{"compound": "bare monoclinic HfO2(001)", "system": "ordered monolayer of the amine C8H19N (R-NH2 → RNH2*, R = octyl)", "method": "r2SCAN+rVV10 on rev-vdW-DF2 geometries", "remark": "this kind of calculation missed its lab check; at one density or more, includes a rearrangement of the surface", "packing density with the lower energy per molecule (2.53 vs. 3.79) [molecules/nm²]": 2.53}